DFT results

1. otherwise clean AlN(10-10), reaction N2H4(g) + H* → N2H3* + H2(g) (exchange with a surface group; the molecule's H atom bonds to the surface group's H atom, and the rest of the molecule stays on the surface) at a surface Al atom, 1.23 nm² cell: r2SCAN+rVV10 (remark: the saddle covers only a later part of the step; the saddle may be that of another motion) H-H distance at the transition state (a bond that the reaction forms) 0.77 Å, N-H distance at the transition state (a bond that the reaction breaks) 2.50 Å, Al-H distance at the transition state (a bond that the reaction breaks) 3.66 Å, lower bound on the transition state's imaginary frequency 237 cm-1
2. β-Si3N4(0001) functionalized with 6.0 NH2 and 6.0 NH per square nanometer, reaction N-H* + SiHMe3 → N-SiMe3* + H2 (first ligand exchange), in-plane supercell area of 1.50 nm²: r2SCAN+rVV10 H-H distance at the transition state (a bond that the reaction forms) 1.29 Å, Si-N distance at the transition state (a bond that the reaction forms) 1.86 Å, N-H distance at the transition state (a bond that the reaction breaks) 1.13 Å, Si-H distance at the transition state (a bond that the reaction breaks) 1.96 Å, lower bound on the transition state's imaginary frequency 633 cm-1